Simulation summary

Compound, Space group, System, Functional, Result
Mo3Te2Se2S2, P3m1, "(0001) surface, ending in Se over Mo, Se and S", r2SCAN+rVV10, WF 5.1 eV
AgCu2PS4, Pmn21, interstitial S, r2SCAN with HSE06 band edges, (0/+) thermodynamic transition level above the valence band edge 0.65 eV; (0/+) thermodynamic transition level below the conduction band edge 1.77 eV; (2-/0) thermodynamic transition level above the valence band edge 1.93 eV; (2-/0) thermodynamic transition level below the conduction band edge 0.50 eV